DFT results

Cl$_2$Na in I4/mmm, tetragonal by HSE06 => lowest ω$_{opt}$(Γ) (< 0 if imaginary) 30.38 1/cm
F$_3$K$_3$MoO$_3$ in R3, rhombohedral by MACE-MPA-0 (machine-learned potential) => lowest ω$_{opt}$(Γ) (< 0 if imaginary) 80.49 1/cm